Simulation summary

r2SCAN+rVV10 predicts that Cs2LiMnS4 (Fddd) has a field gradient Vzz (Cs) of 9.11 ×10²¹ V/m², a field gradient's asymmetry (Cs) of 0.87, a quadrupole coupling size (Cs) of 0.756 MHz, a highest NQR line (Cs) of 0.149 MHz, a field gradient Vzz (Li) of -0.051 ×10²¹ V/m² and a field gradient's asymmetry (Li) of 0.10.
DFT-r2SCAN gives Ge1 Nb1 Rh1 (Pnma) a field gradient Vzz (Nb) of -4.50 ×10²¹ V/m², a field gradient's asymmetry (Nb) of 0.54, a quadrupole coupling size (Nb) of 34.8 MHz, a highest NQR line (Nb) of 5.67 MHz, a field gradient Vzz (Rh) of 1.24 ×10²¹ V/m² and a field gradient's asymmetry (Rh) of 0.12.
r2SCAN+rVV10 gives As2 La6 S3 Te1 (C2/m) a field gradient Vzz (As) of -0.75 ×10²¹ V/m², a field gradient's asymmetry (As) of 0.77, a quadrupole coupling size (As) of 5.63 MHz, a highest NQR line (As) of 3.08 MHz, a field gradient Vzz (Te) of 1.74 ×10²¹ V/m² and a field gradient's asymmetry (Te) of 0.81.
DFT-r2SCAN gives Bi1 Ni1 Zr2 (P2_1/m) a field gradient Vzz (Ni) of -4.31 ×10²¹ V/m², a field gradient's asymmetry (Ni) of 0.02, a quadrupole coupling size (Ni) of 16.9 MHz, a highest NQR line (Ni) of 8.44 MHz, a field gradient Vzz (Bi) of -9.17 ×10²¹ V/m² and a field gradient's asymmetry (Bi) of 0.84.
DFT-r2SCAN gives Co2 Sc5 Te1 (I4/mcm) a field gradient Vzz (Co) of -3.91 ×10²¹ V/m², a field gradient's asymmetry (Co) of 0.79, a quadrupole coupling size (Co) of 39.7 MHz, a highest NQR line (Co) of 7.94 MHz, a field gradient Vzz (Te) of 7.73 ×10²¹ V/m² and a field gradient's asymmetry (Te) of 0.00.
r2SCAN+U predicts that Cl6 Mg1 Pu1 Rb1 (P-31c) has a field gradient Vzz (Rb) of -1.70 ×10²¹ V/m², a field gradient's asymmetry (Rb) of 0.13, a quadrupole coupling size (Rb) of 5.48 MHz, a highest NQR line (Rb) of 2.75 MHz, a field gradient Vzz (Mg) of -0.089 ×10²¹ V/m² and a field gradient's asymmetry (Mg) of 0.49.
DFT-r2SCAN predicts that Sc3IrZn2 (Cmmm) has a field gradient Vzz (Zn) of -0.84 ×10²¹ V/m², a field gradient's asymmetry (Zn) of 0.25, a quadrupole coupling size (Zn) of 2.48 MHz and a highest NQR line (Zn) of 0.736 MHz.
DFT-r2SCAN predicts that Mo1 N4 Sr3 (Pbca) has a field gradient Vzz (Mo) of 3.21 ×10²¹ V/m², a field gradient's asymmetry (Mo) of 0.99, a quadrupole coupling size (Mo) of 1.71 MHz and a highest NQR line (Mo) of 0.452 MHz.
r2SCAN+rVV10 predicts that Na1 Rb2 Sb2 Sc1 (Ibam) has a field gradient Vzz (Sb) of 8.28 ×10²¹ V/m², a field gradient's asymmetry (Sb) of 0.04, a quadrupole coupling size (Sb) of 109 MHz and a highest NQR line (Sb) of 32.6 MHz.
DFT-r2SCAN predicts that YAuZn2Al (Imm2) has a field gradient Vzz (Y) of 5.29 ×10²¹ V/m², a field gradient's asymmetry (Y) of 0.06, a field gradient Vzz (Al) of -0.99 ×10²¹ V/m², a field gradient's asymmetry (Al) of 0.51, a quadrupole coupling size (Al) of 3.52 MHz and a highest NQR line (Al) of 1.01 MHz.
DFT-r2SCAN gives Ag2 Ni1 S4 V1 (P-42m) a field gradient Vzz (Ag) of -5.80 ×10²¹ V/m², a field gradient's asymmetry (Ag) of 0.80, a field gradient Vzz (Ni) of -14.4 ×10²¹ V/m², a field gradient's asymmetry (Ni) of 0.32, a quadrupole coupling size (Ni) of 56.5 MHz and a highest NQR line (Ni) of 28.7 MHz.
DFT-r2SCAN gives Al2 Au1 Cu6 (P-1) a field gradient Vzz (Al) of -0.31 ×10²¹ V/m², a field gradient's asymmetry (Al) of 0.69, a quadrupole coupling size (Al) of 1.10 MHz and a highest NQR line (Al) of 0.306 MHz.
r2SCAN+U predicts that CaFe2CmO6 (P-1) has a field gradient Vzz (Ca) of -2.40 ×10²¹ V/m², a field gradient's asymmetry (Ca) of 0.02, a quadrupole coupling size (Ca) of 2.36 MHz and a highest NQR line (Ca) of 0.507 MHz.
DFT-r2SCAN gives Nb3V3Pt2 (R32) a field gradient Vzz (Nb) of 7.63 ×10²¹ V/m², a field gradient's asymmetry (Nb) of 0.05, a quadrupole coupling size (Nb) of 59.0 MHz, a highest NQR line (Nb) of 9.84 MHz, a field gradient Vzz (V) of 1.58 ×10²¹ V/m² and a field gradient's asymmetry (V) of 0.20.
DFT-r2SCAN predicts that As4 Co3 Cu1 La2 (P-4m2) has a field gradient Vzz (La) of -1.38 ×10²¹ V/m², a field gradient's asymmetry (La) of 0.29, a quadrupole coupling size (La) of 6.87 MHz, a highest NQR line (La) of 1.46 MHz, a field gradient Vzz (Cu) of -0.47 ×10²¹ V/m² and a field gradient's asymmetry (Cu) of 0.00.
DFT-r2SCAN predicts that TiW3B4 (Pmm2) has a field gradient Vzz (Ti) of 0.24 ×10²¹ V/m², a field gradient's asymmetry (Ti) of 0.78, a quadrupole coupling size (Ti) of 1.42 MHz and a highest NQR line (Ti) of 0.284 MHz.
DFT-r2SCAN gives Fe1 Ta3 Zr2 (R-3m) a field gradient Vzz (Zr) of -2.90 ×10²¹ V/m², a field gradient's asymmetry (Zr) of 0.00, a quadrupole coupling size (Zr) of 12.4 MHz, a highest NQR line (Zr) of 3.71 MHz, a field gradient Vzz (Ta) of 7.29 ×10²¹ V/m² and a field gradient's asymmetry (Ta) of 0.91.
r2SCAN+U gives NbVMoO6 (C2/c) a field gradient Vzz (Nb) of 3.37 ×10²¹ V/m², a field gradient's asymmetry (Nb) of 0.12, a quadrupole coupling size (Nb) of 26.1 MHz, a highest NQR line (Nb) of 4.34 MHz, a field gradient Vzz (V) of 6.42 ×10²¹ V/m² and a field gradient's asymmetry (V) of 0.84.
DFT-r2SCAN predicts that Co8 Mg3 Nb1 (P3m1) has a field gradient Vzz (Nb) of -1.66 ×10²¹ V/m², a field gradient's asymmetry (Nb) of 0.00, a quadrupole coupling size (Nb) of 12.8 MHz and a highest NQR line (Nb) of 2.14 MHz.
r2SCAN+rVV10 gives C26H32N4O8Zn (P-1) a field gradient Vzz (Zn) of 10.6 ×10²¹ V/m², a field gradient's asymmetry (Zn) of 0.24, a quadrupole coupling size (Zn) of 31.4 MHz and a highest NQR line (Zn) of 9.32 MHz.
DFT-r2SCAN predicts that Cl2 I1 Na5 O4 (Amm2) has a field gradient Vzz (I) of -48.4 ×10²¹ V/m², a field gradient's asymmetry (I) of 0.14, a quadrupole coupling size (I) of 806 MHz, a highest NQR line (I) of 241 MHz, a field gradient Vzz (Cl) of -2.42 ×10²¹ V/m² and a field gradient's asymmetry (Cl) of 0.63.
r2SCAN+rVV10 gives Bi2 Se4 Sr1 (R-3m) a field gradient Vzz (Sr) of -1.57 ×10²¹ V/m², a field gradient's asymmetry (Sr) of 0.00, a quadrupole coupling size (Sr) of 11.6 MHz, a highest NQR line (Sr) of 1.93 MHz, a field gradient Vzz (Bi) of 3.61 ×10²¹ V/m² and a field gradient's asymmetry (Bi) of 0.00.
DFT-r2SCAN predicts that Ba6 Pd1 Rh2 (P-31m) has a field gradient Vzz (Ba) of -6.31 ×10²¹ V/m², a field gradient's asymmetry (Ba) of 1, a quadrupole coupling size (Ba) of 36.0 MHz, a highest NQR line (Ba) of 20.8 MHz, a field gradient Vzz (Rh) of -1.59 ×10²¹ V/m² and a field gradient's asymmetry (Rh) of 0.00.
r2SCAN+U predicts that Al2 Cu1 O14 P4 (P2_1/c) has a field gradient Vzz (Cu) of -11.2 ×10²¹ V/m², a field gradient's asymmetry (Cu) of 0.19, a quadrupole coupling size (Cu) of 59.5 MHz, a highest NQR line (Cu) of 29.9 MHz, a field gradient Vzz (Al) of 0.76 ×10²¹ V/m² and a field gradient's asymmetry (Al) of 0.36.
r2SCAN+rVV10 gives Br6 Li1 Ru1 (C2/m) a field gradient Vzz (Li) of 0.15 ×10²¹ V/m², a field gradient's asymmetry (Li) of 0.18, a quadrupole coupling size (Li) of 0.145 MHz, a highest NQR line (Li) of 0.073 MHz, a field gradient Vzz (Ru) of -2.85 ×10²¹ V/m² and a field gradient's asymmetry (Ru) of 0.56.
DFT-r2SCAN predicts that Ti5WC5 (C2/m) has a field gradient Vzz (W) of -6.07 ×10²¹ V/m² and a field gradient's asymmetry (W) of 0.89.
DFT-r2SCAN gives Cl3 Nd1 O12 (P6_3/m) a field gradient Vzz (Cl) of -3.11 ×10²¹ V/m², a field gradient's asymmetry (Cl) of 0.02, a quadrupole coupling size (Cl) of 6.14 MHz and a highest NQR line (Cl) of 3.07 MHz.
DFT-r2SCAN gives Sc3GeC (Cmcm) a field gradient Vzz (Ge) of 11.0 ×10²¹ V/m², a field gradient's asymmetry (Ge) of 0.23, a quadrupole coupling size (Ge) of 52.1 MHz, a highest NQR line (Ge) of 8.64 MHz, a field gradient Vzz (C) of 0.25 ×10²¹ V/m² and a field gradient's asymmetry (C) of 0.38.
DFT-r2SCAN predicts that ZrTiO4 (I41md) has a field gradient Vzz (Zr) of 9.59 ×10²¹ V/m², a field gradient's asymmetry (Zr) of 0.26, a quadrupole coupling size (Zr) of 40.8 MHz, a highest NQR line (Zr) of 12.1 MHz, a field gradient Vzz (Ti) of 3.91 ×10²¹ V/m² and a field gradient's asymmetry (Ti) of 0.59.
DFT-r2SCAN gives Ag3 Ga3 Mg1 (R-3) a field gradient Vzz (Mg) of 2.32 ×10²¹ V/m², a field gradient's asymmetry (Mg) of 0.00, a quadrupole coupling size (Mg) of 11.2 MHz, a highest NQR line (Mg) of 3.35 MHz, a field gradient Vzz (Ag) of 6.10 ×10²¹ V/m² and a field gradient's asymmetry (Ag) of 0.75.
DFT-r2SCAN predicts that Sc1 Ti5 Zn6 (C2/m) has a field gradient Vzz (Sc) of 0.45 ×10²¹ V/m², a field gradient's asymmetry (Sc) of 0.36, a quadrupole coupling size (Sc) of 2.40 MHz and a highest NQR line (Sc) of 0.508 MHz.
DFT-r2SCAN gives ScTiZn2 (P4/mmm) a field gradient Vzz (Sc) of -1.59 ×10²¹ V/m², a field gradient's asymmetry (Sc) of 0.25, a quadrupole coupling size (Sc) of 8.46 MHz, a highest NQR line (Sc) of 1.80 MHz, a field gradient Vzz (Ti) of -0.84 ×10²¹ V/m² and a field gradient's asymmetry (Ti) of 0.24.